DFT results

* Ta₄NbN₅ in P6̄m2, No. 187: PBEsol calculated band gap 0.00 eV